Relaxed structures from a DFT study of interstitial H near the interface of nitrided SiO2 on the polar faces of 4H-SiC

They can include metastable forms and reference structures, such as a clean host or a free molecule. Learned potentials proposed many of the starting structures, and made any amorphous part.

A periodic cell (C83H4N13O62Si122, net moment 1 μB), relaxed in HSE06:
284
Lattice="11.0972 0 0 -0.4268 11.089 0 -0.4669 -0.38 26.8402" pbc="T T T"
C 7.99 0.7 0.558
C 2.031 2.06 0.727
C 3.289 7.291 0.705
C 0.205 7.943 0.693
C 10.131 2.938 0.816
C 6.337 6.518 0.763
N 5.007 1.376 0.945
C 1.215 5.058 0.883
N 8.375 8.787 0.906
N 5.407 9.566 0.89
N 10.547 10.968 0.915
N 7.096 3.607 0.991
N 4.194 4.284 0.993
N 9.248 5.823 1.027
N 2.451 10.248 0.962
Si 9.732 1.132 1.322
Si 5.027 7.854 1.304
Si 1.992 8.549 1.347
Si 10.047 9.287 1.311
Si 7.105 10.007 1.273
Si 1.579 0.323 1.375
Si 6.683 1.901 1.366
Si 3.76 2.588 1.379
Si 0.767 3.331 1.441
Si 8.776 4.135 1.448
Si 2.947 5.516 1.442
Si 8.047 7.077 1.417
Si 4.14 10.757 1.383
Si 5.843 4.778 1.451
Si -0.161 6.248 1.483
C 9.686 1.131 3.222
C 4.993 7.774 3.214
C 1.992 8.496 3.241
C 10.127 9.238 3.221
C 7.13 10.03 3.198
C 1.579 0.378 3.262
C 6.711 1.855 3.254
C 3.711 2.59 3.269
C 0.747 3.332 3.306
C 8.832 4.087 3.312
C 5.856 4.829 3.314
C 2.883 5.564 3.308
C -0.12 6.287 3.332
C 7.979 7.059 3.288
C 4.142 10.733 3.265
Si 6.277 0.14 3.889
Si 3.287 0.869 3.902
Si 0.301 1.603 3.894
Si 8.41 2.35 3.893
Si 5.425 3.088 3.901
Si 2.454 3.829 3.923
Si 10.548 4.56 3.932
Si 7.558 5.331 3.925
Si 4.583 6.063 3.917
Si 1.591 6.786 3.919
Si 9.689 7.538 3.914
Si 6.699 8.299 3.871
Si 3.709 9.005 3.876
Si 0.723 9.738 3.883
Si 8.839 10.485 3.855
C 6.275 0.134 5.787
C 3.289 0.871 5.794
C 0.303 1.605 5.785
C 8.425 2.337 5.778
C 5.415 3.087 5.781
C 2.446 3.834 5.804
C 10.553 4.569 5.808
C 7.562 5.342 5.798
C 4.578 6.066 5.8
C 1.588 6.791 5.806
C 9.689 7.538 5.799
C 6.694 8.284 5.777
C 3.71 9.004 5.781
C 0.727 9.735 5.779
C 8.838 10.476 5.76
Si 1.582 0.368 6.402
Si 9.695 1.103 6.396
Si 6.707 1.858 6.419
Si 3.721 2.598 6.415
Si 0.736 3.334 6.412
Si 8.834 4.084 6.409
Si 5.852 4.824 6.426
Si 2.876 5.563 6.419
Si -0.128 6.304 6.413
Si 7.98 7.057 6.422
Si 4.994 7.785 6.422
Si 2.008 8.513 6.426
Si 10.119 9.257 6.415
Si 7.129 9.999 6.41
Si 4.141 10.728 6.416
H 7.128 3.579 7.067
C 1.584 0.364 8.281
C 9.69 1.103 8.275
C 6.701 1.843 8.323
C 3.733 2.604 8.293
C 0.739 3.336 8.293
C 8.846 4.096 8.295
C 5.834 4.836 8.328
C 2.875 5.564 8.296
C -0.132 6.312 8.289
C 7.981 7.046 8.315
C 4.991 7.781 8.312
C 2.006 8.512 8.323
C 10.12 9.261 8.308
C 7.128 9.993 8.303
C 4.137 10.726 8.312
Si -0.116 -0.106 8.935
Si 7.989 0.623 8.938
Si 4.992 1.363 8.944
Si 2.036 2.078 8.887
Si 10.098 2.835 8.869
Si 7.13 3.594 8.94
Si 1.162 5.098 8.889
Si 9.272 5.812 8.937
Si 6.27 6.555 8.949
Si 8.413 8.773 8.94
Si 5.419 9.497 8.947
Si 4.137 4.329 8.954
Si 3.287 7.28 8.957
Si 0.293 8.024 8.952
Si 2.429 10.235 8.955
C 2.045 2.068 10.746
C 10.085 2.835 10.716
C 1.164 5.11 10.749
C -0.109 -0.096 10.839
C 7.989 0.634 10.833
C 4.99 1.367 10.836
C 7.138 3.6 10.835
C 9.271 5.804 10.836
C 6.275 6.549 10.842
C 8.414 8.782 10.832
C 5.413 9.486 10.846
C 4.144 4.33 10.859
C 3.279 7.271 10.862
C 0.278 8.019 10.859
C 2.422 10.23 10.865
Si 0.732 3.336 11.141
Si 9.709 1.144 11.436
Si 6.699 1.874 11.439
Si 8.866 4.066 11.437
Si 7.99 7.051 11.436
Si 1.589 0.396 11.502
Si 3.702 2.602 11.463
Si 5.864 4.824 11.479
Si 2.843 5.542 11.491
Si -0.121 6.278 11.489
Si 4.985 7.754 11.493
Si 1.984 8.496 11.485
Si 10.117 9.283 11.474
Si 7.118 10.001 11.453
Si 4.138 10.727 11.461
C 0.734 3.33 12.864
C 9.727 1.173 13.333
C 6.682 1.887 13.307
C 7.998 7.062 13.298
C 7.107 10.012 13.338
C 4.135 10.713 13.35
C 3.686 2.615 13.37
C 8.904 4.052 13.354
C 5.905 4.834 13.392
C 2.822 5.504 13.426
C -0.129 6.254 13.44
C 4.966 7.723 13.413
C 1.965 8.486 13.369
C 10.11 9.315 13.382
C 1.59 0.419 13.488
Si 6.253 0.164 13.941
Si 0.358 1.842 13.888
Si 8.406 2.36 13.921
Si 2.209 3.738 13.881
Si -0.373 4.383 13.893
Si 7.665 5.334 13.92
Si 3.681 8.984 13.925
Si 8.8 10.557 13.941
Si 3.333 0.891 14.002
Si 5.42 3.13 13.987
Si 9.677 7.586 13.953
Si 6.698 8.266 13.966
Si 4.55 5.963 14.053
Si 1.565 6.734 14.081
Si 0.716 9.745 14.063
C 0.733 3.301 15.177
H 6.712 8.262 15.446
O 7.962 5.459 15.531
O 3.482 8.942 15.547
O 3.639 0.974 15.624
O 8.388 2.193 15.559
O 8.546 10.743 15.574
N 6.298 0.417 15.683
N 5.373 3.108 15.748
O 4.547 5.675 15.692
N 9.507 7.782 15.665
N 0.735 9.431 15.807
N 1.63 6.8 15.859
Si 7.918 0.759 16.184
Si 5.055 1.471 16.286
H 0.718 3.273 16.265
Si 2.127 8.442 16.282
Si 8.993 6.326 16.425
Si 5.014 4.498 16.731
O 10.363 5.451 16.693
Si -0.617 8.78 16.692
Si 0.611 6.264 17.175
O 6.127 5.18 17.703
O 8.227 6.772 17.745
O 0.029 7.689 17.716
O 7.911 0.872 17.763
O 3.93 3.934 17.839
O 2.578 8.443 17.81
O 9.785 9.703 17.822
O 4.902 1.52 17.901
Si 6.883 6.348 18.52
O 1.154 5.663 18.603
O 5.969 7.673 18.697
O 0.281 0.665 18.829
Si 3.999 2.587 18.752
O 2.515 1.99 18.957
Si 10.017 10.48 19.215
Si 7.622 0.379 19.263
Si 2.463 8.861 19.349
O 6.029 10.337 19.309
O 2.069 10.427 19.381
Si 1.721 0.747 19.568
Si 5.535 8.839 19.735
O 9 -0.255 19.77
O 7.447 5.804 19.924
Si 0.682 6.38 20.023
O 3.945 8.775 19.972
O 7.414 1.72 20.133
O 10.144 6.207 20.122
O 1.428 7.841 20.079
O 4.618 2.784 20.222
O -0.376 9.832 20.563
Si 8.808 5.507 20.748
O 8.925 3.879 20.852
O 6.21 8.465 21.145
O 1.417 0.882 21.167
Si 7.915 2.699 21.332
O 1.191 5.673 21.394
Si 5.127 2.608 21.741
Si 0.21 10.696 21.829
O 6.545 3.379 21.886
O 5.441 1.074 22.173
O 8.568 6.108 22.219
O 7.619 10.411 22.161
O 8.638 1.832 22.496
Si 6.616 9.205 22.503
O 10.529 0.067 22.775
O 3.993 3.119 22.756
O 1.263 9.934 22.798
Si 8.971 0.33 23.003
Si 1.293 5.78 22.998
O 5.338 9.818 23.27
O 7.345 8.147 23.433
O 1.842 4.369 23.526
Si 7.734 6.596 23.491
O 2.336 6.919 23.46
Si 5.292 0.239 23.55
O 6.402 5.7 23.686
O -0.092 6.109 23.752
O 3.733 0.215 23.886
Si 3.188 3.664 24.034
Si 2.037 10.365 24.161
O 8.62 0.016 24.569
O 4.582 7.319 24.68
O 6.145 0.87 24.794
O 4.196 4.685 24.778
Si 5.291 5.867 24.835
O 8.644 6.534 24.804
Si 2.988 7.527 24.797
O 2.555 9.057 24.928
O 1.515 0.143 25.131
O 2.646 2.546 25.07
Si 10.128 6.047 25.108
O -0.047 2.17 25.228
O 8.28 2.362 25.366
Si 7.607 0.864 25.523
O 9.978 4.471 25.488
Si 1.43 1.661 25.69
Si 9.739 2.912 25.841
O 2.548 6.719 26.141
O -0.296 7.138 26.141
O 6.101 5.88 26.223
H 0.787 4.684 26.634

A periodic cell (C166H7N26O124Si244, charge +1), relaxed in HSE06:
567
Lattice="10.6704 11.089 0 -11.524 11.089 0 -0.4669 -0.38 26.8402" pbc="T T T"
C -3.532 11.788 0.555
C 7.565 11.787 0.559
C 3.292 7.289 0.704
C 0.21 7.939 0.682
C -9.489 13.148 0.73
C 1.608 13.149 0.726
C 2.862 18.379 0.701
C -0.22 19.032 0.692
C -0.964 2.936 0.818
C -4.758 6.514 0.761
C -1.39 14.029 0.814
C -5.184 17.603 0.764
C 1.218 5.056 0.884
N -2.721 8.783 0.903
N 8.377 8.784 0.912
N -5.69 9.564 0.89
N 5.409 9.564 0.893
N -0.548 10.967 0.912
N 10.548 10.968 0.921
N 4.583 12.463 0.949
C 0.791 16.148 0.881
N -1.847 5.82 1.03
N -8.643 10.248 0.966
N 2.454 10.247 0.963
N -6.513 12.464 0.953
N -4.426 14.693 0.999
N 6.671 14.694 0.995
N -7.327 15.371 0.999
N 3.77 15.371 0.997
N -2.275 16.91 1.032
Si -6.071 7.85 1.296
Si 5.03 7.852 1.301
Si 1.996 8.547 1.343
Si -1.044 9.28 1.285
Si -3.994 10.004 1.255
Si 7.107 10.006 1.273
Si -1.788 12.225 1.307
Si 9.305 12.22 1.325
Si 1.566 19.637 1.345
Si -1.476 20.375 1.313
Si 0.768 3.329 1.441
Si -2.319 4.131 1.449
Si 2.948 5.516 1.442
Si -3.049 7.071 1.413
Si -6.958 10.756 1.381
Si 4.145 10.756 1.382
Si -9.945 11.412 1.375
Si 1.158 11.412 1.368
Si -4.839 12.989 1.367
Si 6.26 12.987 1.367
Si -7.762 13.677 1.382
Si 3.337 13.676 1.379
Si 0.344 14.421 1.435
Si -2.745 15.224 1.448
Si 2.521 16.605 1.439
Si -3.476 18.164 1.42
Si -0.159 6.245 1.479
Si -5.68 15.866 1.454
Si 5.418 15.863 1.452
Si -0.586 17.338 1.481
C -6.105 7.771 3.211
C 4.994 7.771 3.214
C 1.993 8.496 3.242
C -0.959 9.226 3.203
C -3.964 10.023 3.192
C 7.131 10.027 3.2
C -1.831 12.221 3.218
C 9.259 12.22 3.228
C 1.565 19.584 3.242
C -1.397 20.326 3.224
C 0.748 3.332 3.307
C -2.264 4.085 3.314
C 2.883 5.564 3.309
C -0.12 6.287 3.332
C -3.118 7.054 3.291
C -6.954 10.729 3.268
C 4.144 10.731 3.266
C -9.944 11.467 3.264
C 1.156 11.467 3.26
C -4.808 12.94 3.263
C 6.286 12.943 3.257
C -7.808 13.678 3.277
C 3.289 13.679 3.274
C 0.323 14.424 3.303
C -2.689 15.175 3.316
C -5.666 15.915 3.319
C 5.431 15.916 3.317
C 2.457 16.653 3.307
C -0.546 17.376 3.332
C -3.545 18.144 3.293
Si -2.237 10.471 3.769
Si 0.3 1.603 3.896
Si 2.455 3.829 3.924
Si -0.549 4.558 3.931
Si -3.539 5.322 3.93
Si 4.584 6.063 3.917
Si 1.592 6.786 3.917
Si -1.408 7.533 3.906
Si -4.402 8.289 3.858
Si 6.699 8.298 3.872
Si -7.391 9.002 3.874
Si 3.711 9.005 3.874
Si 0.727 9.739 3.873
Si 8.839 10.485 3.857
Si -5.25 11.223 3.882
Si 5.853 11.227 3.89
Si -8.238 11.958 3.903
Si 2.866 11.958 3.901
Si -0.115 12.697 3.882
Si -3.11 13.444 3.893
Si 7.983 13.438 3.901
Si -6.096 14.177 3.909
Si 5.003 14.175 3.908
Si 2.032 14.919 3.92
Si -0.973 15.652 3.931
Si -3.967 16.418 3.932
Si 4.156 17.148 3.914
Si 1.164 17.875 3.918
Si -1.835 18.628 3.916
Si 0.295 20.827 3.883
H -3.114 11.248 5.63
C -2.283 10.514 5.712
C 0.3 1.609 5.785
C 2.449 3.835 5.805
C -0.551 4.575 5.809
C -3.539 5.319 5.81
C 4.579 6.062 5.802
C 1.583 6.795 5.805
C -1.424 7.558 5.797
C -4.415 8.249 5.772
C 6.691 8.283 5.778
C -7.389 9.001 5.781
C 3.702 9.006 5.78
C 0.702 9.748 5.776
C 8.836 10.479 5.761
C -5.242 11.211 5.797
C 5.85 11.225 5.789
C -8.234 11.962 5.795
C 2.869 11.961 5.794
C -0.093 12.712 5.778
C -3.097 13.433 5.797
C 7.986 13.437 5.791
C -6.087 14.177 5.797
C 5.008 14.18 5.795
C 2.028 14.927 5.803
C -0.973 15.659 5.81
C -3.967 16.413 5.811
C 4.151 17.145 5.8
C 1.16 17.88 5.806
C -1.838 18.627 5.8
C 0.299 20.826 5.78
Si 0.736 3.337 6.413
Si -2.263 4.078 6.411
Si 2.875 5.564 6.42
Si -0.129 6.308 6.415
Si -3.122 7.032 6.428
Si -6.125 7.766 6.426
Si 4.991 7.784 6.423
Si 2.002 8.513 6.428
Si -0.971 9.245 6.441
Si 7.13 9.998 6.411
Si -6.971 10.725 6.422
Si 4.146 10.728 6.418
Si -9.946 11.459 6.403
Si 1.171 11.462 6.407
Si 9.263 12.196 6.398
Si -1.753 12.289 6.44
Si 6.282 12.946 6.421
Si -4.819 12.952 6.434
Si -7.797 13.689 6.417
Si 3.306 13.689 6.416
Si 0.326 14.445 6.415
Si -2.689 15.185 6.414
Si -5.672 15.913 6.428
Si 5.425 15.907 6.427
Si 2.448 16.653 6.421
Si -0.556 17.398 6.415
Si -3.547 18.142 6.423
Si 1.575 19.602 6.428
Si -1.408 20.348 6.416
Si -4.069 9.91 6.467
C -1.408 1.103 8.275
C 0.735 3.339 8.292
C -2.271 4.088 8.281
C -5.25 4.82 8.312
C 2.877 5.564 8.295
C -0.137 6.314 8.287
C -3.118 7.043 8.315
C -6.108 7.775 8.314
C 4.99 7.779 8.311
C -9.093 8.512 8.324
C 2.001 8.515 8.321
C -0.99 9.271 8.308
C -3.973 9.986 8.317
C 7.126 9.995 8.303
C -6.959 10.726 8.315
C 4.14 10.727 8.312
C -9.941 11.455 8.281
C 1.16 11.455 8.281
C -1.826 12.194 8.284
C -4.817 12.951 8.312
C 6.28 12.951 8.308
C -7.79 13.693 8.292
C 3.308 13.693 8.292
C 0.312 14.429 8.293
C -2.697 15.18 8.282
C -5.677 15.91 8.313
C 2.451 16.652 8.297
C -0.561 17.4 8.29
C -3.545 18.135 8.314
C -1.406 20.35 8.308
Si -1.005 2.836 8.866
Si -3.966 3.591 8.938
Si 1.163 5.097 8.89
Si -1.83 5.8 8.937
Si -4.829 6.542 8.95
Si 5.421 9.495 8.948
Si -11.642 10.984 8.937
Si -0.532 10.988 8.948
Si -3.54 11.723 8.939
Si 7.56 11.718 8.935
Si -6.531 12.456 8.944
Si 4.572 12.455 8.941
Si -9.49 13.168 8.888
Si 1.613 13.17 8.891
Si -1.427 13.942 8.877
Si -4.394 14.687 8.941
Si 0.738 16.191 8.894
Si -2.257 16.899 8.936
Si -5.253 17.637 8.946
Si -3.112 19.863 8.941
Si -7.815 7.278 8.962
Si 3.287 7.28 8.958
Si 0.293 8.02 8.955
Si -2.687 8.761 8.955
Si -5.694 9.489 8.963
Si -8.673 10.236 8.959
Si 2.434 10.236 8.958
Si -7.381 15.418 8.951
Si 3.717 15.416 8.952
Si -0.137 19.113 8.955
C -1.013 2.836 10.712
C 1.164 5.111 10.747
C -9.478 13.157 10.745
C 1.619 13.157 10.747
C -1.439 13.926 10.716
C -3.959 3.598 10.829
C -1.826 5.801 10.833
C -4.823 6.545 10.84
C -2.683 8.779 10.836
C 5.413 9.484 10.845
C -11.633 10.993 10.838
C -0.535 10.993 10.841
C -3.534 11.722 10.827
C 7.561 11.723 10.829
C -6.532 12.455 10.833
C 4.565 12.456 10.832
C -4.386 14.688 10.829
C 0.739 16.199 10.75
C -2.252 16.891 10.833
C -5.25 17.635 10.838
C -3.11 19.87 10.831
C -7.819 7.27 10.864
C 3.278 7.272 10.86
C 0.276 8.021 10.856
C -5.686 9.483 10.851
C -8.675 10.23 10.865
C 2.423 10.23 10.864
C -7.378 15.419 10.855
C 3.72 15.419 10.856
C -0.149 19.107 10.859
Si 0.731 3.336 11.14
Si 0.308 14.426 11.145
Si -1.389 1.145 11.435
Si -2.232 4.063 11.438
Si -3.108 7.045 11.439
Si -1.814 12.235 11.439
Si -4.826 12.965 11.441
Si 6.273 12.963 11.44
Si -2.659 15.156 11.441
Si -3.535 18.14 11.435
Si -5.233 4.821 11.481
Si 2.843 5.542 11.49
Si -0.122 6.276 11.489
Si -6.114 7.749 11.498
Si 4.985 7.753 11.493
Si -9.115 8.496 11.488
Si 1.984 8.497 11.486
Si -0.98 9.282 11.48
Si -3.98 10 11.457
Si 7.118 10.001 11.453
Si -6.962 10.728 11.465
Si 4.141 10.727 11.461
Si -9.936 11.486 11.504
Si 1.166 11.486 11.507
Si -7.822 13.692 11.462
Si 3.279 13.691 11.463
Si -5.66 15.913 11.48
Si 2.417 16.63 11.494
Si -0.549 17.367 11.491
Si -1.408 20.372 11.476
C 0.733 3.331 12.863
C 0.306 14.419 12.866
C -1.371 1.173 13.33
C -3.1 7.061 13.298
C -3.99 10.012 13.337
C 7.107 10.012 13.336
C 4.135 10.713 13.348
C -1.798 12.262 13.331
C -4.841 12.976 13.305
C 6.255 12.976 13.306
C -3.526 18.151 13.296
C -2.195 4.051 13.352
C -5.192 4.833 13.391
C 2.822 5.503 13.424
C -0.13 6.254 13.438
C -6.131 7.722 13.415
C 4.966 7.722 13.411
C -9.132 8.486 13.369
C 1.964 8.486 13.366
C -0.987 9.315 13.383
C -6.963 10.714 13.35
C -7.838 13.704 13.367
C 3.26 13.704 13.367
C -2.621 15.14 13.353
C -5.619 15.923 13.39
C 2.396 16.592 13.427
C -0.557 17.342 13.44
C -1.414 20.405 13.381
C -9.934 11.508 13.488
C 1.164 11.508 13.488
Si 0.356 1.843 13.887
Si -2.692 2.359 13.921
Si 2.208 3.738 13.88
Si -0.375 4.383 13.892
Si -3.432 5.333 13.921
Si -7.418 8.984 13.927
Si 3.681 8.984 13.924
Si -2.297 10.557 13.943
Si 8.8 10.557 13.941
Si -5.272 11.254 13.944
Si 5.827 11.253 13.942
Si -0.069 12.931 13.889
Si -3.119 13.449 13.922
Si 1.783 14.826 13.882
Si -0.801 15.473 13.895
Si -3.86 16.424 13.92
Si -1.421 7.585 13.955
Si -4.4 8.266 13.967
Si 6.698 8.267 13.965
Si -8.192 11.981 14.002
Si 2.908 11.98 14.002
Si -6.105 14.22 13.988
Si 4.994 14.218 13.989
Si -1.848 18.675 13.954
Si -6.547 5.961 14.056
Si 4.55 5.962 14.053
Si 1.565 6.734 14.081
Si -10.382 9.745 14.065
Si 0.717 9.745 14.065
Si 1.137 17.824 14.083
C 0.733 3.301 15.175
C 0.306 14.389 15.178
H -4.384 8.264 15.446
H 6.71 8.262 15.444
O -3.134 5.459 15.53
O -7.616 8.944 15.547
O 3.481 8.943 15.544
O -3.562 16.548 15.53
O -2.71 2.193 15.558
O -2.552 10.744 15.573
O 8.546 10.744 15.573
O -7.885 12.065 15.623
O 3.213 12.063 15.622
O -3.136 13.282 15.558
O 4.548 5.674 15.69
N -1.592 7.783 15.664
N -5.227 11.507 15.682
N 5.871 11.507 15.682
N -6.151 14.198 15.747
N 4.946 14.197 15.748
O 4.122 16.763 15.693
N -2.019 18.872 15.664
N 0.735 9.43 15.806
N 0.307 20.52 15.807
N 1.631 6.8 15.856
N 1.204 17.89 15.858
Si -3.606 11.849 16.187
Si 7.492 11.849 16.186
H 0.717 3.273 16.263
Si -8.971 8.443 16.285
Si 2.128 8.441 16.284
Si -6.47 12.561 16.287
Si 4.628 12.56 16.288
H 0.29 14.36 16.265
Si -2.104 6.325 16.427
Si -2.531 17.415 16.426
O -0.733 5.45 16.688
Si -0.617 8.78 16.693
Si -6.51 15.588 16.732
Si 4.588 15.586 16.734
O -1.16 16.54 16.688
Si -1.046 19.871 16.693
Si 0.612 6.262 17.174
Si 0.184 17.353 17.175
O -4.968 5.179 17.704
O -2.869 6.772 17.746
O 0.03 7.688 17.714
O -5.396 16.27 17.703
O -3.297 17.86 17.746
O -0.398 18.778 17.715
O -8.519 8.443 17.811
O 2.58 8.44 17.81
O -1.311 9.703 17.822
O -3.614 11.96 17.764
O 7.484 11.961 17.764
O -7.595 15.022 17.837
O 3.503 15.022 17.839
O -1.74 20.793 17.822
O -6.621 12.61 17.901
O 4.475 12.609 17.901
Si -4.213 6.347 18.522
Si -4.641 17.438 18.521
O 1.157 5.662 18.601
O 0.728 16.752 18.602
O -5.128 7.672 18.697
O 5.968 7.673 18.695
O 0.283 0.663 18.828
O -0.147 11.754 18.831
Si -7.526 13.677 18.753
Si 3.572 13.676 18.753
O -9.007 13.079 18.959
O 2.089 13.079 18.957
Si -1.08 10.48 19.216
Si -1.507 21.57 19.215
Si 2.465 8.86 19.348
O -5.069 10.335 19.309
O 6.03 10.337 19.309
Si -3.903 11.466 19.265
Si 7.195 11.468 19.264
Si -8.633 8.861 19.351
O -9.025 10.427 19.383
O 2.068 10.425 19.377
Si -9.801 11.836 19.57
Si 1.295 11.835 19.568
Si -5.562 8.837 19.735
Si 5.535 8.839 19.734
O -2.525 10.832 19.77
O 8.574 10.837 19.771
O -3.648 5.804 19.925
O -4.077 16.894 19.926
Si 0.685 6.378 20.021
O -7.152 8.773 19.974
O 3.945 8.776 19.972
Si 0.256 17.469 20.022
O -0.949 6.204 20.122
O 1.429 7.84 20.078
O -4.109 12.808 20.134
O 6.987 12.81 20.134
O -1.378 17.296 20.121
O 1.001 18.93 20.079
O -6.904 13.877 20.221
O 4.192 13.873 20.222
O -0.376 9.83 20.562
O -0.803 20.92 20.562
Si -2.286 5.505 20.747
Si -2.715 16.595 20.746
O -2.597 14.967 20.848
O -2.17 3.878 20.852
O -4.885 8.463 21.145
O 6.21 8.463 21.143
O -10.105 11.969 21.168
O 0.995 11.967 21.167
Si -3.18 2.699 21.331
Si -3.606 13.789 21.329
O 1.199 5.669 21.39
O 0.767 16.76 21.392
Si -6.394 13.697 21.739
Si 4.703 13.697 21.74
Si -10.887 10.694 21.828
Si 0.213 10.693 21.828
O -4.976 14.467 21.886
O 6.12 14.468 21.887
O -2.526 6.108 22.218
O -3.476 10.412 22.16
O 7.619 10.411 22.16
O -6.081 12.161 22.169
O 5.015 12.163 22.173
O -2.953 17.193 22.219
O -2.459 1.832 22.497
Si -4.479 9.205 22.501
Si 6.616 9.204 22.5
O -2.883 12.922 22.495
O -0.567 0.066 22.775
O -9.836 9.931 22.799
O 1.263 9.93 22.8
O -0.992 11.155 22.775
O -7.525 14.205 22.758
O 3.569 14.208 22.755
Si 1.299 5.775 22.993
Si -2.549 11.42 22.998
Si 8.546 11.418 23
Si 0.871 16.868 22.994
O -5.756 9.817 23.27
O 5.339 9.816 23.269
O -3.749 8.148 23.433
O 7.346 8.145 23.43
O 1.845 4.364 23.525
Si -3.36 6.597 23.487
O 2.342 6.913 23.46
Si -6.232 11.326 23.544
Si 4.866 11.325 23.548
O 1.415 15.457 23.526
Si -3.788 17.685 23.487
O 1.919 18.003 23.458
O -4.694 5.702 23.685
O -0.088 6.103 23.745
O -5.121 16.788 23.687
O -0.512 17.203 23.751
O -7.79 11.301 23.884
O 3.308 11.301 23.887
Si 3.193 3.661 24.033
Si 2.764 14.753 24.031
Si -9.06 10.362 24.159
Si 2.038 10.361 24.16
O -2.901 11.108 24.567
O 8.195 11.103 24.568
O -6.512 7.318 24.698
O 4.585 7.316 24.694
O 4.198 4.684 24.781
Si -5.803 5.865 24.834
Si 5.294 5.864 24.837
O -2.45 6.532 24.802
Si -8.107 7.525 24.796
Si 2.99 7.523 24.797
O -5.38 11.96 24.791
O 5.718 11.956 24.795
O 3.77 15.774 24.779
O -2.878 17.623 24.803
O -8.541 9.054 24.929
O 2.554 9.053 24.93
Si -0.966 6.042 25.098
O -10.004 11.229 25.136
O 1.091 11.229 25.134
O -8.873 13.634 25.074
O 2.223 13.635 25.07
Si -1.394 17.14 25.103
O -0.044 2.167 25.233
O -0.472 13.258 25.23
O -2.817 2.36 25.37
O -3.244 13.456 25.367
O -1.117 4.469 25.491
Si -3.917 11.957 25.512
Si 7.181 11.951 25.519
O -1.541 15.563 25.489
Si 1.435 1.659 25.689
Si 1.008 12.749 25.685
Si -1.357 2.909 25.839
Si -1.783 14.004 25.834
O 2.543 6.716 26.142
O -0.289 7.131 26.134
O 2.113 17.806 26.14
O -0.723 18.228 26.142
O -4.989 5.869 26.224
O -5.417 16.958 26.227
H 0.789 4.683 26.635
H 0.363 15.775 26.633
